Computed values

Crystal; System; Functional; Number of surviving Hf vacancies; Number of surviving O vacancies; Number of displaced atoms remaining (interstitial, off-site or antisite); Number of replacement atoms (excluding antisites); Final distance of the primary recoil atom from its original lattice site [Å]
HfO2; Hf primary knock-on atom (PKA), monoclinic baddeleyite structure, axes a < b < c, β = 99°, bonded to 7 O, 192-atom cell at 0 K, kicked about 3° off [-100], 46° from pointing at a bonded neighbour, on a line that passes 0.9 Å from the O atom 3.4 Å ahead, one trajectory after a recoil of 46.9 eV; r²SCAN molecular dynamics; 1; 0.00; 2; 0.00; 4.4